Simulation summary

Calculations on splitting of Ru(CH2CHCHCH2)(CO)3* into Ru(CH2CHCHCH2)(CO)2* and CO* on the (0001) face of ruthenium with preadsorbed hydrogen at 10.1 × 10¹⁴ cm⁻² (simulation cell of 1.59 nm² in the surface plane) with rev-vdW-DF2 (remark: the search may have missed a lower arrangement of the layer) yield a Ru–O distance in the transition state, breaking bond of 3.14 Å, a rigid-slab imaginary frequency at the first-order saddle point, given as a positive number of 42 cm-1, a Q_ads^TS (Bader, net) of -0.93 e and a zero-point energy correction to the forward activation energy of -0.03 eV. With PBE0-D3(BJ)/SMD//B3LYP-D4, we obtain for the aqueous reaction of the F⁻ ion with B(OH)2-OSi(OH)3 (a cluster representing borosilicate glass) that breaks the B-O bond (no additional explicit waters, 1 M etchant, associative pathway) (remark: this method missed its lab check; with so few waters the barrier may be far off) a ΔG‡ at 25 °C (maximum rise in G from the reactants or any prior minimum) of 85.1 kJ/mol and a base-10 logarithm of the per-bond Eyring rate in s⁻¹ at 25 °C and an etchant concentration of 1 mol L⁻¹ of -2.1. Calculations on an O atom (bonded to 1 Ga and 2 Zn; 3.25 Å from the defect) at an O vacancy holding two H (charge +2; as one H on metal and a hydroxyl; the missing O was bonded to 1 In and 2 Ga; nearest metals Ga at 1.9 Å, In at 1.9 Å, Ga at 3.1 Å, Ga at 3.2 Å and Ga at 3.6 Å) in amorphous 2:3:1 indium-gallium-zinc oxide with DFT-r2SCAN (remark: not checked against measurements; a learned potential made the glass; includes a lasting rearrangement of the glass; without the cell's charged background, about 0.2 eV higher per unit of positive charge; with the core hole its sign may differ) yield an O 1s BE shift (initial state only) vs. mean O BE of the defect-free film of -0.88 eV and a ΔE_B(O 1s, initial state) with respect to the same site in the defect-free cell of -0.06 eV. Calculations on an N atom (bonded to 3 Si at 1.73 to 1.79 Å; 2.5 Å from the defect's centre; 3.2 Å into the amorphous Si3N4 from the interface) at interstitial O (charge -2; 2.6 Å into the amorphous Si3N4 from the interface) in a stack of SiO2/Si3N4 with r2SCAN ΔSCF on HSE06 geometries (remark: atoms' shifts narrowly missed their lab check; one small model of the interface) yield a N 1s XPS peak shift toward higher binding energy from the average position inside the amorphous Si3N4 before the defect is introduced of -1.66 eV. With harmonic transition-state theory on optB88-vdW//rev-vdW-DF2, we obtain for N2H4* + Br* → NH2NH* + HBr* on Mo(321) (6.3 Br/nm² precoverage) (simulation cell of 1.11 nm² in the surface plane) (remark: the same calculation in rev-vdW-DF2 missed its lab check on clean surfaces' barriers; the layer rearranges into a higher form than its reference, and a lower one may exist) a 200 °C forward rate constant per site at unit coverages, log10(k/s⁻¹) of -4.6, a 300 °C forward rate constant per site at unit coverages, log10(k/s⁻¹) of -1.5, a 400 °C forward rate constant per site at unit coverages, log10(k/s⁻¹) of 0.7 and a log10 of the reverse rate coefficient in s⁻¹ per surface site at 300 °C, for unit coverages of the reacting species of 6.1. Calculations on the reaction Ti(N(CH3)2)3(Cp)* → Ti(N(CH3)2)2(Cp)* + N(CH3)2* on Si-terminated C54-TiSi2(111) precovered with 8.8 Cl per nm² (1.82 nm² cell) with r2SCAN+rVV10//rev-vdW-DF2 (remark: the same calculation in rev-vdW-DF2 missed its lab check on clean surfaces' barriers; the surface itself rearranges; counts from the reactant's rearranged layer; the top may be too high, as its layer is in a higher form than the reactant's; may include a further rebuilding of the surface; it binds differently on the clean surface) yield an E_TS(covered) − E_TS(clean), both relative to the gas phase of 0.62 eV. Calculations on the Li interstitial in ZrC (space group No. 225) with PBEsol on r2SCAN geometries (remark: not checked against measurements) yield a heat of solution of Li from bulk lithium of 3.22 eV. Calculations on the ligand transfer F* + BBr3 → Br* + BFBr2, which hands Br to a top La atom (originally bonded to 9 F) on LaF3(0001) (1.33 nm² cell) with ωB97M-V//r2SCAN+rVV10 (remark: r2SCAN+rVV10 missed its lab check on barriers; a lower path may exist) yield an activation energy E_a, referenced to the adsorbed state of 0.71 eV, a transition state energy with respect to the separated reactants of -0.85 eV and a reverse barrier height referenced to the adsorbed products of 1.47 eV. With HSE06 on r2SCAN geometries, we obtain for an O atom (bonded to 2 Ga and 1 Zn at 1.84 to 1.89 Å) in amorphous Ga-Zn-O with Ga:Zn = 2:1 (pristine, quenched model 8) (remark: such values missed their lab check; a learned potential made the glass) a ¹⁷O QCC (C_Q) of 4.88 MHz. Calculations on the band of the O-H stretch of weakly hydrogen-bonded OH bonded to Ga (one mode per cell) at the reacting site before the step O-H* + MoO2Cl2 → O-MoO2Cl* + HCl on a-InGaZnO4 surface at a coverage of 6.9 OH/nm² (lateral cell size 1.2 nm²) with r2SCAN+rVV10 (remark: such values missed their lab check in r2SCAN+rVV10; one small patch, and a learned potential made the glass) yield a harmonic frequency of 3688 cm-1 and a harmonic vibrational frequency upon H-to-D isotopic substitution of 2685 cm-1. With DFT-HSE06, we obtain for Au on Ta's site in ferroelectric LiTaO3 (space group R3c) a d_NN(Au–O) at q = -2 of 1.98 Å, an Au dopant offset from the lattice site at q = -2 of 0.07 Å, a d_NN(Au–O) at q = -3 of 2.10 Å, an Au dopant offset from the lattice site at q = -3 of 0.03 Å, a d_NN(Au–O) at q = -4 of 2.00 Å and an Au dopant offset from the lattice site at q = -4 of 1.00 Å. Calculations on the reaction Hf(CH3NCH2)(N(CH3)2)2(Cp)* → Hf(N(CH3)2)2(Cp)* + CH3NCH2* on Hf/N-terminated HfN(100) with optB88-vdW//rev-vdW-DF2 (remark: this method puts whole depositions too far uphill) yield a ΔE_rxn (species adsorbed separately) of 0.00 eV.